Calculated properties

Calculations on Sc6As2PSe3 [C2/m] (+1.2% uniaxial strain parallel to [100]) with LDA yield an atomic volume of 18.9 Å3/atom.